Al_Ga with added H near the a-HfO₂/a-InGaZnO₄ interface, 6.4 Å deep in a-InGaZnO₄, measured from interface 1 by HISS (remark: one site in one model; not checked against measurements) => passivation reaction energy (negative if exothermic) exchanging atoms with H2 molecules (Fermi level at mid-gap of amorphous InGaZnO4) -2.02 eV